Computed values

## NiCo2Pd (P4mm)
r2SCAN meta-GGA results
average volume per atom: 11.8 A^3/atom

## diamond (carbon), +2.4% strain along [111], no Poisson relaxation
DFT (PBEsol) results
energy difference ΔE with respect to the unstrained lattice: 11.43 meV/atom
uniaxial stress (+ tensile, − compressive): 26.99 GPa

## B2 cobalt aluminide, (111) biaxial strain, ε = +3%
HSE06 hybrid DFT results
remark: without LO-TO splitting
highest phonon wavenumber at q = 0 (without LO–TO splitting): 353 1/cm

## Zn5S2SeTe2 (R3m)
DFT (PBEsol) results
C33: 117.2 GPa
C44: 23.12 GPa
Poisson's ratio (Voigt–Reuss–Hill average): 0.304
polycrystalline longitudinal sound velocity: 4.341 km s⁻¹
S-wave velocity of the polycrystalline material: 2.305 km s⁻¹
Debye temperature Θ_D from the average sound velocity: 268.9 K

## K₅NaO₂Po (#123)
DFT (PBEsol) results
ΔH_f: -1.00 eV atom⁻¹

## rocksalt gallium nitride (#225)
HSE06 hybrid DFT results
cell length a: 4.209 Å
ρ_calc: 7.458 g/cc
average nearest-neighbor distance: 2.105 Å
minimum first-shell distance around N: 2.105 Å
longest N bond length in the first coordination shell: 2.105 Å
experiment: GaN (wurtzite, P63mc): density 6.15 g/cm³

## W₂Mo (#123)
HSE06 hybrid DFT results
average volume per atom: 15.7 A^3/atom

## KLi₂P (#160)
DFT (PBEsol) results
remark: without LO-TO splitting
highest phonon wavenumber at q = 0 (without LO–TO splitting): 470 1/cm

## La₂PbSnO₆ (#148)
DFT (PBEsol) results
computed minimum direct energy gap: 2.858 eV

## Ca₄Mg₄SeSTe₆ (#6)
r2SCAN meta-GGA results
average electronic part of the relative permittivity: 4.669
directionally averaged long-wavelength refractive index: 2.161

## NaO (P42/mnm)
mTASK results
median of the optical transition energies: 13.24 eV

## Cd4SnTe5 (I4/mmm)
rev-vdW-DF2 results
average volume per atom: 29.8 A^3/atom

## vanadium phosphide (VP) (#63)
HSE06 hybrid DFT results
remark: without LO-TO splitting
highest phonon wavenumber at q = 0 (without LO–TO splitting): 494 1/cm

## Ba₂NiSeO₆ (#225)
PET-OMat-S (machine-learned potential) results
remark: not the ground state; without LO-TO splitting
highest phonon wavenumber at q = 0 (without LO–TO splitting): 596 1/cm

## Al2PAs (P3m1)
r2SCAN meta-GGA results
minimum optical phonon frequency ω_min at the Γ point (imaginary modes negative): 94.39 1/cm
κ_l,avg (300 K): 61.14 W m⁻¹ K⁻¹
lattice thermal conductivity κ_⊥ (normal to c) at 300 K: 68.03 W m⁻¹ K⁻¹
κ_L along the c axis at 300 K: 47.38 W m⁻¹ K⁻¹
mean κ_lat of the monoisotopic crystal at T = 300 K: 61.14 W m⁻¹ K⁻¹

## InGa₂P₃ (#119), (001) biaxial strain, ε = +3%
DFT (PBEsol) results
computed minimum direct energy gap: 0.862 eV